Simulation summary

Calculations on Be$_2$SiC$_2$ (space group P4$_2$/nmc) with HSE06 hybrid DFT yield a theoretical bandgap of 1.7 eV.